Computed values

transition-state theory with Eckart tunneling on ωB97M-V//ωB97X-D3(BJ) gives the gas-phase reaction Hf(CH3O)(MeCp)2(CH3) + C6H5OH → Hf(OC6H5)(CH3O)(MeCp)2 + CH4 (second reactant: a molecular model of a phenolic hydroxyl; surface modeled: an oxidised carbon mask, or a resist) (remark: not checked against measurements) a log₁₀[k<sub>∞</sub>(100 °C)/(cm³ molec⁻¹ s⁻¹)] of -20.5, a log₁₀[k<sub>∞</sub>(200 °C)/(cm³ molec⁻¹ s⁻¹)] of -19.7, a log₁₀[k<sub>∞</sub>(300 °C)/(cm³ molec⁻¹ s⁻¹)] of -19.2 and a log₁₀[k<sub>∞</sub>(400 °C)/(cm³ molec⁻¹ s⁻¹)] of -18.8.
transition-state theory with Eckart tunneling on r²SCAN-D4//ωB97X-D3(BJ) predicts that the gas-phase reaction Hf(N(CH3)2)3Cp + SiH3NHSiH3 → Hf(N(SiH3)2)(N(CH3)2)2Cp + HN(CH3)2 (second reactant: a molecular model of an imide bridge; surface modeled: silicon nitride) (remark: not checked against measurements) has a log₁₀[k<sub>∞</sub>(100 °C)/(cm³ molec⁻¹ s⁻¹)] of -19.6, a log₁₀[k<sub>∞</sub>(200 °C)/(cm³ molec⁻¹ s⁻¹)] of -19.2, a log₁₀[k<sub>∞</sub>(300 °C)/(cm³ molec⁻¹ s⁻¹)] of -18.8 and a log₁₀[k<sub>∞</sub>(400 °C)/(cm³ molec⁻¹ s⁻¹)] of -18.5.
transition-state theory with Eckart tunneling on PBE0-D3(BJ)//ωB97X-D3(BJ) gives the exchange reaction Ir(CH<sub>2</sub>CHCH<sub>2</sub>)(CO)<sub>3</sub>(g) + SiH<sub>2</sub>Cl<sub>2</sub>(g) → IrCl(CO)<sub>3</sub>(g) + SiH<sub>2</sub>ClCH<sub>2</sub>CHCH<sub>2</sub>(g) (remark: not checked against measurements; part of the path wasn't followed, so the barrier may be higher) a log₁₀[k<sub>∞</sub>(100 °C)/(cm³ molec⁻¹ s⁻¹)] of -30.7, a log₁₀[k<sub>∞</sub>(200 °C)/(cm³ molec⁻¹ s⁻¹)] of -27.5, a log₁₀[k<sub>∞</sub>(300 °C)/(cm³ molec⁻¹ s⁻¹)] of -25.3 and a log₁₀[k<sub>∞</sub>(400 °C)/(cm³ molec⁻¹ s⁻¹)] of -23.8.
transition-state theory with Eckart tunneling on ωB97M-V//ωB97X-D3(BJ) gives the gas-phase protolysis Ir(CH2CHCH2)(CO)3 + HCOOH → Ir(HCOO)(CO)3 + CH3CHCH2 (remark: this method missed its lab check on rates) a log₁₀[k<sub>∞</sub>(100 °C)/(cm³ molec⁻¹ s⁻¹)] of -29.2, a log₁₀[k<sub>∞</sub>(200 °C)/(cm³ molec⁻¹ s⁻¹)] of -26.1, a log₁₀[k<sub>∞</sub>(300 °C)/(cm³ molec⁻¹ s⁻¹)] of -24.1 and a log₁₀[k<sub>∞</sub>(400 °C)/(cm³ molec⁻¹ s⁻¹)] of -22.6.
transition-state theory with Eckart tunneling on r²SCAN-D4//ωB97X-D3(BJ) predicts that the gas-phase reaction MoO2Br2 + HOSiH2OSiH2OH → MoO(OSiH2OSiH2OH)(OH)Br2 (second reactant: a molecular model of a pair of neighbouring silanols; surface modeled: silica) (remark: not checked against measurements; a proton relay through the neighboring OH wasn't searched, and can be far lower; another of the model's groups binds in the highest saddle, which may lie too low) has a log₁₀[k<sub>∞</sub>(100 °C)/(cm³ molec⁻¹ s⁻¹)] of -20.3, a log₁₀[k<sub>∞</sub>(200 °C)/(cm³ molec⁻¹ s⁻¹)] of -19.7, a log₁₀[k<sub>∞</sub>(300 °C)/(cm³ molec⁻¹ s⁻¹)] of -19.2 and a log₁₀[k<sub>∞</sub>(400 °C)/(cm³ molec⁻¹ s⁻¹)] of -18.8.
transition-state theory with Eckart tunneling on r²SCAN-D4//ωB97X-D3(BJ) predicts that the gas-phase reaction HfCpCl3 + C6H5OH → Hf(OC6H5)CpCl2 + HCl (second reactant: a molecular model of a phenolic hydroxyl; surface modeled: an oxidised carbon mask, or a resist) (remark: not checked against measurements) has a log₁₀[k<sub>∞</sub>(100 °C)/(cm³ molec⁻¹ s⁻¹)] of -18.9, a log₁₀[k<sub>∞</sub>(200 °C)/(cm³ molec⁻¹ s⁻¹)] of -18.4, a log₁₀[k<sub>∞</sub>(300 °C)/(cm³ molec⁻¹ s⁻¹)] of -18.0 and a log₁₀[k<sub>∞</sub>(400 °C)/(cm³ molec⁻¹ s⁻¹)] of -17.8.
transition-state theory with Eckart tunneling on PBE0-D3(BJ)//ωB97X-D3(BJ) gives the gas-phase reaction MoOCl4 + SiCl(OSiH3)3 → Mo(OSi(OSiH3)3)Cl5 (second reactant: a molecular model of a chloride; surface modeled: silica) (remark: not checked against measurements) a log₁₀[k<sub>∞</sub>(100 °C)/(cm³ molec⁻¹ s⁻¹)] of -32.9, a log₁₀[k<sub>∞</sub>(200 °C)/(cm³ molec⁻¹ s⁻¹)] of -29.6, a log₁₀[k<sub>∞</sub>(300 °C)/(cm³ molec⁻¹ s⁻¹)] of -27.4 and a log₁₀[k<sub>∞</sub>(400 °C)/(cm³ molec⁻¹ s⁻¹)] of -25.8.
transition-state theory with Eckart tunneling on PW6B95-D3(BJ)//ωB97X-D3(BJ) predicts that vapor-phase BH<sub>3</sub> addition to MoO<sub>2</sub>Br<sub>2</sub> producing MoH(O)(BH<sub>2</sub>O)Br<sub>2</sub> (remark: not checked against measurements; in ωB97M-V at 300 °C it's limited by collisions, so only an upper bound; overstated, as the saddle lies below the reactants; may be far slower at low pressure) has a log₁₀[k<sub>∞</sub>(100 °C)/(cm³ molec⁻¹ s⁻¹)] of -9.2, a log₁₀[k<sub>∞</sub>(200 °C)/(cm³ molec⁻¹ s⁻¹)] of -9.2, a log₁₀[k<sub>∞</sub>(300 °C)/(cm³ molec⁻¹ s⁻¹)] of -9.2 and a log₁₀[k<sub>∞</sub>(400 °C)/(cm³ molec⁻¹ s⁻¹)] of -9.2.
transition-state theory with Eckart tunneling on PBE0-D3(BJ)//ωB97X-D3(BJ) predicts that the gas-phase oxidative addition Pt(CH3)2(cod) + Si2H6 → Pt(SiH3)2(CH3)2(cod) (cod: 1,5-cyclooctadiene) (remark: the same calculation in ωB97M-V missed its lab check on rates; may be far slower at low pressure) has a log₁₀[k<sub>∞</sub>(100 °C)/(cm³ molec⁻¹ s⁻¹)] of -25.7, a log₁₀[k<sub>∞</sub>(200 °C)/(cm³ molec⁻¹ s⁻¹)] of -23.6, a log₁₀[k<sub>∞</sub>(300 °C)/(cm³ molec⁻¹ s⁻¹)] of -22.2 and a log₁₀[k<sub>∞</sub>(400 °C)/(cm³ molec⁻¹ s⁻¹)] of -21.2.
transition-state theory with Eckart tunneling on r²SCAN-D4//ωB97X-D3(BJ) gives the gas-phase reaction NH3 + Si(CH3)(OSiH3)3 → CH4 + Si(NH2)(OSiH3)3 (second reactant: a molecular model of a methyl; surface modeled: a low-k organosilicate) (remark: not checked against measurements) a log₁₀[k<sub>∞</sub>(100 °C)/(cm³ molec⁻¹ s⁻¹)] of -40.3, a log₁₀[k<sub>∞</sub>(200 °C)/(cm³ molec⁻¹ s⁻¹)] of -34.7, a log₁₀[k<sub>∞</sub>(300 °C)/(cm³ molec⁻¹ s⁻¹)] of -31.0 and a log₁₀[k<sub>∞</sub>(400 °C)/(cm³ molec⁻¹ s⁻¹)] of -28.3.
transition-state theory with Eckart tunneling on PBE0-D3(BJ)//ωB97X-D3(BJ) predicts that the gas-phase silylation Ru(MeCp)2 + SiH4 → Ru(MeCp)(SiH3) + MeCpH (MeCpH: 1-methylcyclopentadiene) (remark: not checked against measurements; in ωB97M-V at 300 °C it's limited by the products' separation, so only an upper bound) has a log₁₀[k<sub>∞</sub>(100 °C)/(cm³ molec⁻¹ s⁻¹)] of -46.1, a log₁₀[k<sub>∞</sub>(200 °C)/(cm³ molec⁻¹ s⁻¹)] of -37.5, a log₁₀[k<sub>∞</sub>(300 °C)/(cm³ molec⁻¹ s⁻¹)] of -31.9 and a log₁₀[k<sub>∞</sub>(400 °C)/(cm³ molec⁻¹ s⁻¹)] of -28.0.
transition-state theory with Eckart tunneling on PBE0-D3(BJ)//ωB97X-D3(BJ) predicts that the gas-phase reaction Ti(N(CH3)2)4 + Si(NH2)4 → Ti(NHSi(NH2)3)(N(CH3)2)3 + HN(CH3)2 (second reactant: a molecular model of an amino group; surface modeled: silicon nitride) (remark: not checked against measurements; another of the model's groups binds in the highest saddle, which may lie too low) has a log₁₀[k<sub>∞</sub>(100 °C)/(cm³ molec⁻¹ s⁻¹)] of -21.9, a log₁₀[k<sub>∞</sub>(200 °C)/(cm³ molec⁻¹ s⁻¹)] of -20.9, a log₁₀[k<sub>∞</sub>(300 °C)/(cm³ molec⁻¹ s⁻¹)] of -20.1 and a log₁₀[k<sub>∞</sub>(400 °C)/(cm³ molec⁻¹ s⁻¹)] of -19.6.
transition-state theory with Eckart tunneling on ωB97M-V//ωB97X-D3(BJ) gives the gas-phase reaction MoOF4 + Si(NH2)4 → Mo(NHSi(NH2)3)(OH)F4 (second reactant: a molecular model of an amino group; surface modeled: silicon nitride) (remark: not checked against measurements; another of the model's groups binds in the highest saddle, which may lie too low; part of the path wasn't followed, so the barrier may be higher) a log₁₀[k<sub>∞</sub>(100 °C)/(cm³ molec⁻¹ s⁻¹)] of -28.8, a log₁₀[k<sub>∞</sub>(200 °C)/(cm³ molec⁻¹ s⁻¹)] of -26.1, a log₁₀[k<sub>∞</sub>(300 °C)/(cm³ molec⁻¹ s⁻¹)] of -24.4 and a log₁₀[k<sub>∞</sub>(400 °C)/(cm³ molec⁻¹ s⁻¹)] of -23.1.
transition-state theory with Eckart tunneling on PBE0-D3(BJ)//ωB97X-D3(BJ) gives the gas-phase abstraction Ru(C6H6)(chd) + CH3 → Ru(cyclo[CH2CHCHCHCHCH])(C6H6) + CH4 (chd: 1,3-cyclohexadiene) (remark: not checked against measurements) a log₁₀[k<sub>∞</sub>(100 °C)/(cm³ molec⁻¹ s⁻¹)] of -16.1, a log₁₀[k<sub>∞</sub>(200 °C)/(cm³ molec⁻¹ s⁻¹)] of -15.7, a log₁₀[k<sub>∞</sub>(300 °C)/(cm³ molec⁻¹ s⁻¹)] of -15.3 and a log₁₀[k<sub>∞</sub>(400 °C)/(cm³ molec⁻¹ s⁻¹)] of -15.0.
transition-state theory with Eckart tunneling on CCSD(T)//ωB97X-D3(BJ) predicts that the gas-phase silylation Al(CH3)2Cl + SiHCl3 → Al(SiCl3)(CH3)2 + HCl (remark: not checked against measurements) has a log₁₀[k<sub>∞</sub>(100 °C)/(cm³ molec⁻¹ s⁻¹)] of -38.4, a log₁₀[k<sub>∞</sub>(200 °C)/(cm³ molec⁻¹ s⁻¹)] of -33.4, a log₁₀[k<sub>∞</sub>(300 °C)/(cm³ molec⁻¹ s⁻¹)] of -30.1 and a log₁₀[k<sub>∞</sub>(400 °C)/(cm³ molec⁻¹ s⁻¹)] of -27.8.
transition-state theory with Eckart tunneling on PW6B95-D3(BJ)//ωB97X-D3(BJ) gives the gas-phase proton-transfer reaction SiH<sub>2</sub>Cl<sub>2</sub> + CH<sub>3</sub>OH → SiHCl<sub>2</sub>OCH<sub>3</sub> + H<sub>2</sub> (remark: the same calculation in ωB97M-V missed its lab check on rates) a log₁₀[k<sub>∞</sub>(100 °C)/(cm³ molec⁻¹ s⁻¹)] of -29.4, a log₁₀[k<sub>∞</sub>(200 °C)/(cm³ molec⁻¹ s⁻¹)] of -26.3, a log₁₀[k<sub>∞</sub>(300 °C)/(cm³ molec⁻¹ s⁻¹)] of -24.2 and a log₁₀[k<sub>∞</sub>(400 °C)/(cm³ molec⁻¹ s⁻¹)] of -22.7.
transition-state theory with Eckart tunneling on PW6B95-D3(BJ)//ωB97X-D3(BJ) gives the gas-phase reaction MoOCl4 + SiF(OSiH3)3 → Mo(OSi(OSiH3)3)Cl4F (second reactant: a molecular model of a fluoride; surface modeled: silica) (remark: not checked against measurements) a log₁₀[k<sub>∞</sub>(100 °C)/(cm³ molec⁻¹ s⁻¹)] of -32.7, a log₁₀[k<sub>∞</sub>(200 °C)/(cm³ molec⁻¹ s⁻¹)] of -29.3, a log₁₀[k<sub>∞</sub>(300 °C)/(cm³ molec⁻¹ s⁻¹)] of -27.0 and a log₁₀[k<sub>∞</sub>(400 °C)/(cm³ molec⁻¹ s⁻¹)] of -25.4.
transition-state theory with Eckart tunneling on r²SCAN-D4//ωB97X-D3(BJ) predicts that the gas-phase protolysis Ir(acac)(CO)2 + HI → IrI(CO)2 + Hacac (Hacac: acetylacetone (enol), acac: acetylacetonate) (remark: the same calculation in ωB97M-V missed its lab check on rates) has a log₁₀[k<sub>∞</sub>(100 °C)/(cm³ molec⁻¹ s⁻¹)] of -20.9, a log₁₀[k<sub>∞</sub>(200 °C)/(cm³ molec⁻¹ s⁻¹)] of -19.3, a log₁₀[k<sub>∞</sub>(300 °C)/(cm³ molec⁻¹ s⁻¹)] of -18.3 and a log₁₀[k<sub>∞</sub>(400 °C)/(cm³ molec⁻¹ s⁻¹)] of -17.6.
transition-state theory with Eckart tunneling on r²SCAN-D4//ωB97X-D3(BJ) gives the oxidative addition Ru(CO)<sub>3</sub>(g) + CH<sub>3</sub>OH(g) → RuH(CH<sub>3</sub>O)(CO)<sub>3</sub>(g) (remark: the same calculation in ωB97M-V missed its lab check on rates; overstated, as the saddle lies below the reactants; may be far slower at low pressure) a log₁₀[k<sub>∞</sub>(100 °C)/(cm³ molec⁻¹ s⁻¹)] of -10.5, a log₁₀[k<sub>∞</sub>(200 °C)/(cm³ molec⁻¹ s⁻¹)] of -11.3, a log₁₀[k<sub>∞</sub>(300 °C)/(cm³ molec⁻¹ s⁻¹)] of -11.8 and a log₁₀[k<sub>∞</sub>(400 °C)/(cm³ molec⁻¹ s⁻¹)] of -12.1.
transition-state theory with Eckart tunneling on CCSD(T)//ωB97X-D3(BJ) predicts that the homogeneous gas-phase silylation step Al(CH<sub>3</sub>)<sub>2</sub>Cl + SiH<sub>2</sub>Cl<sub>2</sub> → Al(SiHCl<sub>2</sub>)(CH<sub>3</sub>)<sub>2</sub> + HCl (remark: not checked against measurements) has a log₁₀[k<sub>∞</sub>(100 °C)/(cm³ molec⁻¹ s⁻¹)] of -39.2, a log₁₀[k<sub>∞</sub>(200 °C)/(cm³ molec⁻¹ s⁻¹)] of -34.0, a log₁₀[k<sub>∞</sub>(300 °C)/(cm³ molec⁻¹ s⁻¹)] of -30.5 and a log₁₀[k<sub>∞</sub>(400 °C)/(cm³ molec⁻¹ s⁻¹)] of -28.1.
transition-state theory with Eckart tunneling on PBE0-D3(BJ)//ωB97X-D3(BJ) gives the gas-phase ligand exchange Ru(C2H5)Cp(CO)2 + Al(CH3)2Cl → RuCpCl(CO)2 + Al(C2H5)(CH3)2 (remark: not checked against measurements) a log₁₀[k<sub>∞</sub>(100 °C)/(cm³ molec⁻¹ s⁻¹)] of -33.3, a log₁₀[k<sub>∞</sub>(200 °C)/(cm³ molec⁻¹ s⁻¹)] of -29.6, a log₁₀[k<sub>∞</sub>(300 °C)/(cm³ molec⁻¹ s⁻¹)] of -27.2 and a log₁₀[k<sub>∞</sub>(400 °C)/(cm³ molec⁻¹ s⁻¹)] of -25.4.
transition-state theory with Eckart tunneling on PW6B95-D3(BJ)//ωB97X-D3(BJ) predicts that the MoO<sub>2</sub>(N(CH<sub>3</sub>)<sub>2</sub>)Br + SiH<sub>3</sub>Br channel of the bimolecular gas-phase MoO<sub>2</sub>Br<sub>2</sub> + SiH<sub>3</sub>N(CH<sub>3</sub>)<sub>2</sub> reaction (remark: not checked against measurements) has a log₁₀[k<sub>∞</sub>(100 °C)/(cm³ molec⁻¹ s⁻¹)] of -20.1, a log₁₀[k<sub>∞</sub>(200 °C)/(cm³ molec⁻¹ s⁻¹)] of -19.3, a log₁₀[k<sub>∞</sub>(300 °C)/(cm³ molec⁻¹ s⁻¹)] of -18.7 and a log₁₀[k<sub>∞</sub>(400 °C)/(cm³ molec⁻¹ s⁻¹)] of -18.3.
transition-state theory with Eckart tunneling on PBE0-D3(BJ)//ωB97X-D3(BJ) gives the gas-phase silylation Al(CH3CH(CH3)O)(CH3)2 + SiH4 → Al(SiH3)(CH3)2 + CH3CH(CH3)OH (remark: not checked against measurements) a log₁₀[k<sub>∞</sub>(100 °C)/(cm³ molec⁻¹ s⁻¹)] of -27.9, a log₁₀[k<sub>∞</sub>(200 °C)/(cm³ molec⁻¹ s⁻¹)] of -24.8, a log₁₀[k<sub>∞</sub>(300 °C)/(cm³ molec⁻¹ s⁻¹)] of -22.8 and a log₁₀[k<sub>∞</sub>(400 °C)/(cm³ molec⁻¹ s⁻¹)] of -21.3.
transition-state theory with Eckart tunneling on ωB97M-V//ωB97X-D3(BJ) gives the gas-phase oxidative addition Ru(tmm)(CO)2 + CH3CH2I → Ru(C2H5)(tmm)I(CO)2 (tmm: trimethylenemethane) (remark: this method missed its lab check on rates; may be far slower at low pressure; backside and radical paths weren't searched) a log₁₀[k<sub>∞</sub>(100 °C)/(cm³ molec⁻¹ s⁻¹)] of -24.4, a log₁₀[k<sub>∞</sub>(200 °C)/(cm³ molec⁻¹ s⁻¹)] of -22.5, a log₁₀[k<sub>∞</sub>(300 °C)/(cm³ molec⁻¹ s⁻¹)] of -21.2 and a log₁₀[k<sub>∞</sub>(400 °C)/(cm³ molec⁻¹ s⁻¹)] of -20.3.